VZrC (space group R3m) by r²SCAN -> resistivity from phonons at 300 K (in the basal plane) 37.40 μΩ cm, resistivity from phonons at 300 K (along c) 35.59 μΩ cm, electron-phonon coupling constant λ 0.604, electrons' mean free path at 300 K 2.905 nm